## β-silicon nitride in No. 176, Ir substitutional on Si (IrSi), in the growth that favours it most, with chemical potentials relative to the elements of -0.06 eV for Ir and -1.6 eV for Si
r²SCAN with HSE06 band edges results
remark: an unsure finite-size correction; not checked against measurements
formation energy with Fermi level at valence band top (charge -3): 17.11 eV
formation energy with Fermi level at valence band top (charge -4): 21.40 eV
formation energy with Fermi level at valence band top (charge -5): 26.74 eV

## diamond-cubic Ge in Fd-3m, Ni on Ge's site, in the growth that favours it most, with chemical potentials relative to the elements of -0.52 eV for Ni and 0 eV for Ge
r²SCAN with HSE06 band edges results
remark: an unsure finite-size correction; not checked against measurements
formation energy with Fermi level at valence band top (charge 0): 1.75 eV
formation energy with Fermi level at valence band top (charge -1): 2.03 eV
formation energy with Fermi level at valence band top (charge -2): 2.65 eV
formation energy with Fermi level in mid gap: 1.65 eV

## zincblende Ge$_{0.5}$Si$_{0.5}$ in No. 216, Br substitutional on Ge (BrGe), in the growth that favours it most, with chemical potentials relative to the elements of -1.15 eV for Br and 0 eV for Ge
r²SCAN with HSE06 band edges results
remark: the defect may not keep this charge in a larger cell; not checked against measurements
formation energy with Fermi level at valence band top (charge +3): 4.29 eV